Calculated properties

1. monoclinic Ni3Ge4 [C2/m]: r2SCAN meta-GGA bulk modulus 140 GPa
2. cubic MgGa3 [Pm-3m]: r2SCAN meta-GGA bulk modulus 58 GPa
3. cubic In2Ge2O7 [Fd-3m]: r2SCAN meta-GGA bulk modulus 229 GPa
4. La5IrSe4 [I4/m]: r2SCAN meta-GGA bulk modulus 63 GPa
5. rhombohedral BiHgO3 [R3]: r2SCAN meta-GGA bulk modulus 98 GPa
6. orthorhombic ScCoGa3 [Pnma]: r2SCAN meta-GGA bulk modulus 107 GPa
7. monoclinic InZr2Te4 [C2/m]: r2SCAN meta-GGA bulk modulus 26 GPa
8. tetragonal Ti5Ir3 [P4/mmm]: r2SCAN meta-GGA bulk modulus 201 GPa
9. cubic Tl2SnCl6 [Fm-3m]: r2SCAN meta-GGA bulk modulus 18 GPa
10. triclinic BaIrO4 [P-1]: r2SCAN meta-GGA bulk modulus 66 GPa
11. cubic KPdP [P213]: r2SCAN meta-GGA bulk modulus 60 GPa
12. tetragonal Pt5ZnAs [P4/mmm]: r2SCAN meta-GGA bulk modulus 215 GPa